Within r2SCAN+rVV10, the band of the symmetric N-H stretch of NH2 bonded to Si (one mode per cell) at the reacting site before the step N-HfCl3* + N2H4 → N-HfCl2(NHNH2)* + HCl (earlier: HfCl4 binds at N-H and loses Cl as HCl) on β-Si3N4(0001) surface terminated with 6.0 NH2 and 6.0 NH per nm² (computational cell 1.5 nm² in area) (remark: not checked against measurements) is found to have an infrared intensity (per cell, field normal to the surface) of 3.0 km/mol.